Co4ZnSi3 (R3), (11-20) face, outermost layer Si, subsurface CoZn; DFT-r2SCAN; electron work function: 4.9 eV
BiPS4 (Ibca), H_i; r²SCAN+rVV10 with HSE06 band edges; charge-state transition level (+1/-1) referenced to the VBM: 2.05 eV; charge-state transition level (+1/-1) under the CBM: 0.23 eV
Li2CaGeO4 (I-42m), Sb_Ge; r²SCAN with HSE06 band edges; charge-state transition level (+1/-1) referenced to the VBM: 4.17 eV; charge-state transition level (+1/-1) under the CBM: 2.01 eV
Zr3AlC (Cmcm), (010) face, outermost layer half a layer of Al, subsurface 2 Zr; DFT-r2SCAN; mean in-plane tensile surface stress: 2.2 N/m
BiCuO2 (P21/m), Bi vacancy; r²SCAN+rVV10 with HSE06 band edges (remark: further charges may be stable); number of unpaired spins in charge state -1: 0.00; number of unpaired spins in charge state -2: 1; number of unpaired spins in charge state -3: 0.00
wurtzite AlN, S_N-N_i pair; DFT-HSE06 (remark: the host may rearrange around S_N–N_i(-2)); metastable charge-state transition level (-1/-2) referenced to the VBM: 3.78 eV; metastable charge-state transition level (-1/-2) under the CBM: 1.81 eV
chalcopyrite AgAlS2, (101) face, outermost layer S, subsurface Al, from the bulk band edges; DFT-HSE06; E_vac − E_CBM: 3.8 eV
GaAl2P3 (Cc), V_P^0, under P-rich growth conditions, 4a site at x = 0.37, y = 0.42, z = 0.13; DFT-r2SCAN; energy of formation with atoms fixed at their unrelaxed positions: 4.59 eV; variation of the total magnetic moment: 1 μB
rutile GeO2, F_O-Sb_Ge pair; DFT-r2SCAN; association energy ((F_O-Sb_Ge)^+2 from F_O^+1 + Sb_Ge^+1, positive = bound): -0.76 eV
MgBeSi2P4 (I-4), Si vacancy, site 2d at 0 0.5 0.75, in the growth that favours it most; r²SCAN with HSE06 band edges; defect formation energy at mid-gap: 2.02 eV
Cu2Se3 (Fdd2), (100) face, outermost layer Cu, subsurface Se; DFT-r2SCAN; mean in-plane tensile surface stress: 1.2 N/m
K2NaMnO4 (Fddd), (101) surface, ending in K over Na; r²SCAN+U; surface formation energy: 0.4 J/m^2
Sn2WO5 (P21/c), (100) surface, ending in O over Sn; r²SCAN+rVV10; surface formation energy: 0.3 J/m^2
SrSnS3 (Pnma), Sn_S, 4c lattice site at (0.47, 0.25, 0.1) in reduced coordinates; DFT-HSE06; charge-state transition level (+4/+2) referenced to the VBM: 0.74 eV; charge-state transition level (+4/+2) under the CBM: 0.87 eV; charge-state transition level (+2/+1) referenced to the VBM: 0.90 eV; charge-state transition level (+2/+1) under the CBM: 0.71 eV; charge-state transition level (-1/-2) referenced to the VBM: 1.51 eV; charge-state transition level (-1/-2) under the CBM: 0.10 eV
Sr3Tl5 (Cmcm), (110) face, outermost layer Tl, subsurface Sr; DFT-r2SCAN; surface formation energy: 0.6 J/m^2
Sr3CuIrO6 (C2/c), (11-1) face, outermost layer Sr, subsurface Sr and 2 O; DFT-r2SCAN; mean in-plane tensile surface stress: 1.1 N/m
Sr3Fe2WO9 (C2/m), (001) face, outermost layer half a layer of Fe2O2, subsurface O, from the bulk band edges; r²SCAN+U; valence band maximum below the vacuum level: 5.1 eV
FeGaAl (Pmmm), (001) face, outermost layer half a layer of Al, subsurface FeGa; DFT-r2SCAN; mean in-plane tensile surface stress: 1.1 N/m
Ba8Hf3Sb4O24 (I4/mmm), (101) surface, ending in Ba (out of Ba2O) over SbO4, Ba2O and O and, on the other side, ending in BaO (out of Ba2O) over O; DFT-r2SCAN; mean surface excess energy per unit area: 1.16 J/m^2; directionally averaged mean tensile surface stress f: 0.8 N/m
CoGe2 (Cmce), (201) surface, ending in Ge over Co2Ge2; DFT-r2SCAN; surface formation energy: 1.2 J/m^2
ScAlCO (P6_3mc), V_C; r²SCAN with HSE06 band edges (remark: further charges may be stable); charge-state transition level (+2/+1) referenced to the VBM: 1.60 eV; charge-state transition level (+2/+1) under the CBM: 0.57 eV
Sc2ZrN3 (Immm), (011) face, outermost layer half a layer of Zr, subsurface N; DFT-r2SCAN; out-of-plane displacement of outer zirconium atoms (positive away from the slab centre): -0.14 Å
α-Li3BO3, V_O, 4e site (0.47, 0.14, 0.4); DD-RSH-CAM; charge-state transition level (-1/-2) referenced to the VBM: 8.96 eV; charge-state transition level (-1/-2) under the CBM: 1.05 eV
Ca2Nb2O7 (P2_1), (10-1) face, outermost layer O, subsurface O and Ca; DFT-r2SCAN; ESS − EV (filled surface states): 0.25 eV; mean in-plane tensile surface stress: 0.0 N/m